DFT results

YRhPtAu (Pmmm)
functional: MS-B86bl
formation energy: -0.76 eV/atom